Calculations on SnPd₆Ni in P4/mmm, No. 123 with r²SCAN yield a number of electrons in occupied 3d states per Ni atom of 8.6, an occupied Ni 3d band centre relative to E_F of -2.38 eV, a number of electrons in occupied 4d states per Pd atom of 9.4, an occupied Pd 4d band centre relative to E_F of -2.72 eV, a number of electrons in occupied 5s states per Sn atom of 1.4 and an occupied Sn 5s band centre relative to E_F of -7.95 eV.
With r2SCAN+U, we obtain for Na2MnCr2O6 in C2/m a number of electrons in occupied 3d states per Mn atom of 4.8, a VBM-referenced center of mass of the occupied Mn 3d partial DOS of -4.33 eV, a number of electrons in occupied 3d states per Cr atom of 4.1, a VBM-referenced center of mass of the occupied Cr 3d partial DOS of -1.97 eV, a number of electrons in occupied 2p states per O atom of 5.0 and a VBM-referenced center of mass of the occupied O 2p partial DOS of -3.26 eV.
With r²SCAN, we obtain for gamma-lithium iodate a ΔE(VB1–VB2) of 0.00 eV.
With r²SCAN, we obtain for ZrNiAg in P4/nmm a DOS at E_F of 0.35 per eV per atom.